{"compound": "acetylacetone (enol) adsorbed on bare CoSi2(111), ending in a Si-Co-Si trilayer", "system": "coverage 0.91 per nm², intact", "method": "r2SCAN+rVV10", "deformation energy of the surface [eV]": 0.23, "deformation energy of the adsorbate [eV]": 2.97, "interaction energy of the strained adsorbate and surface in the distortion/interaction analysis [eV]": -4.45, "Ec^nl contribution to E_ads [eV]": -0.57}
{"compound": "pentamolybdenum trisilicide", "space_group": "I4/mcm", "system": "off-stoichiometric, +0.2 at.% Si", "method": "r2SCAN + transition-state theory with r2SCAN vibrations", "remark": "this method missed its lab check on diffusion in compounds; a lower path may exist", "in-plane (basal) diffusion activation energy Q of Mo at 300 °C (net atomic transport, not tracer) [eV]": 5.03, "base-10 logarithm of the in-plane (basal) diffusion coefficient of Mo for net transport rather than tracer motion, in cm²/s, at 100 °C": -69.2, "base-10 logarithm of the in-plane (basal) diffusion coefficient of Mo for net transport rather than tracer motion, in cm²/s, at 300 °C": -45.6, "base-10 logarithm of the in-plane (basal) diffusion coefficient of Mo for net transport rather than tracer motion, in cm²/s, at 400 °C": -39.0, "pre-exponential factor of the net-transport (non-tracer) diffusion coefficient of Mo in the basal plane [cm²/s]": 0.04, "activation volume for net-transport (non-tracer) diffusion of Mo in the basal plane [atomic volumes]": 1.27}
{"compound": "gas-phase reaction TaCl4(OEt) → TaCl4(OH) + C2H4", "method": "PBE0-D3(BJ)", "remark": "not checked against measurements", "heat of reaction at 298 K (ΔH, negative if exothermic) [kJ mol⁻¹]": 95.2, "reaction entropy at 298 K and 1 bar [J/(mol K)]": 154}
{"compound": "perovskite CaTiO3", "system": "(110) film at -2% biaxial strain, space group Pnma", "method": "r2SCAN+rVV10", "remark": "not checked against measurements", "mean Ca–X distance (X = bonded atom) [Å]": 2.432, "minimum bond length around Ca [Å]": 2.298, "effective coordination number (ECoN) of Ca": 7.6, "largest Ca displacement magnitude u_max from ideal positions [Å]": 0.27, "mean Ti–X distance (X = bonded atom) [Å]": 1.944, "minimum bond length around Ti [Å]": 1.919}
{"compound": "an O vacancy near the interface of HfO2 on Si(001)", "system": "5.2 Å into the amorphous HfO2 from interface 2, the lower (001) face of Si against HfO2, at a site bonded to 3 Hf", "method": "HISS", "remark": "one site in one model; a metastable level in HSE06; the glass itself may hold the carrier; the same calculation in HSE06 missed its lab check", "(+1/0) charge transition level above the Si VBM [eV]": 1.33}
{"compound": "amorphous SiOCN with 11% H (modelled as Si40O40N18C10H14)", "system": "reaction Si-N + HF → Si-F + H-N of one molecule with one Si-N bond, at one 1.72 Å bond picked as typical, with the attacked Si bonded to 2 O and 2 N, and the leaving N to 3 Si at angles of 118° and 118° to the bond", "method": "transition-state theory on r2SCAN+rVV10", "remark": "not checked against measurements; the glass is a bond-switching model; other bonds change too; the highest of 2 saddles; rough, as the saddle's unstable mode wasn't resolved; the attacked bond doesn't fully break; no tunnelling or back reaction", "log₁₀(k0/s⁻¹) at 25 °C, with the zero-point term absorbed into the prefactor k0": 11.3, "common logarithm of the rate constant in s⁻¹ at T = 400 °C, given a molecule neighboring the bond": -0.6, "log₁₀ k_eff (effective rate per bond in s⁻¹, equilibrium with 1 bar gas, 400 °C)": -5.6, "log₁₀(k0/s⁻¹) at 400 °C, with the zero-point term absorbed into the prefactor k0": 11.7, "common logarithm of the rate constant in s⁻¹ at T = 900 °C, given a molecule neighboring the bond": 4.7, "log₁₀ k_eff (effective rate per bond in s⁻¹, equilibrium with 1 bar gas, 900 °C)": -1.1}
{"compound": "GaAs(100)-(2×2), ending in As-S pairs", "system": "band of the As-S stretch of S bonded to As and two Ga (mixed with the symmetric Ga-S stretch of S bonded to As and two Ga; one mode per cell), lateral cell size 1.3 nm²", "method": "rev-vdW-DF2", "harmonic vibrational wavenumber ν̃ [cm-1]": 289}
{"compound": "wurtzite Al0.67Sc0.33N with La on 16.7% of the cation sites", "system": "(0001) film at +2% biaxial strain, one quasi-random Al24Sc16La8N48 cell, uniform polarization reversal through the layered hexagonal structure", "method": "r2SCAN+rVV10", "remark": "not checked against measurements", "ferroelectric switching barrier [meV per formula unit]": 177.4, "relative energy of the reversed state (initial state = 0, dopants not redistributed) [meV per formula unit]": 7.9, "switched charge density along c divided by two (Ps) [μC/cm²]": 83.5}
{"compound": "two-layer SnS2 with antiparallel alignment and atomic planes ordered AbC AcB from bottom to top", "system": "bottom-up stacking notation, uppercase anions, clamped-ion calculation with symmetric dual-gate doping and 300 K carriers, vacuum potentials extrapolated to the plane halfway between the outermost atoms and taken as top minus bottom", "method": "DFT-LDA", "remark": "the same calculation in r2SCAN+rVV10 missed its lab check", "electrostatic potential step at ne = 3×10¹³ cm⁻² [mV]": -18.9}
{"compound": "amorphous In-Ga-Zn-O (In:Ga:Zn = 3:1:2)", "system": "Ga atom (bonded to 4 O; 2.97 Å from the defect) at interstitial H (charge +1; as a hydroxyl; nearest metals Zn at 2.4 Å, In at 2.5 Å, In at 2.7 Å, Ga at 3.0 Å and In at 3.0 Å)", "method": "r²SCAN", "remark": "not checked against measurements; a learned potential made the glass; without the cell's charged background, about 0.2 eV higher per unit of positive charge; with the core hole its sign may differ", "initial-state ΔBE(Ga 1s) vs. the Ga mean in the defect-free film [eV]": 0.13, "Ga 1s binding energy shift in the initial-state approximation, relative to the same atom without the defect [eV]": 0.05}
{"compound": "clean (0001) facet of Ru", "system": "tricarbonyl(trimethylenemethane)ruthenium adsorbed on a full inhibitor layer of benzotriazole (bound by benzotriazole → C6H5N3*; 1.9 per nm²), lateral cell area: 1.57 nm²", "method": "transition-state theory on rev-vdW-DF2//r2SCAN+rVV10", "remark": "not checked against measurements; with estimated vibrations", "Arrhenius Ea for molecular desorption at 250 °C [eV]": 0.55, "log10 of the rate constant for non-dissociative desorption in s⁻¹ at 150 °C": 11.0, "log10 of the rate constant for non-dissociative desorption in s⁻¹ at 250 °C": 12.3, "log10 of the rate constant for non-dissociative desorption in s⁻¹ at 350 °C": 13.1}
{"compound": "zinc-blende indium monophosphide", "system": "point defect Sb_P, charge state 0, 1×10²⁰ defects per cm³", "method": "r2SCAN + T-matrix and Boltzmann transport", "remark": "this method missed its lab check", "mean phonon relaxation rate due to defect scattering at 0.5 THz [ns⁻¹]": 0.042, "mean phonon relaxation rate due to defect scattering at 1 THz [ns⁻¹]": 1.5, "mean phonon relaxation rate due to defect scattering at 1.5 THz [ns⁻¹]": 64, "mean phonon relaxation rate due to defect scattering at 2 THz [ns⁻¹]": 39, "mean phonon relaxation rate due to defect scattering at 3 THz [ns⁻¹]": 25}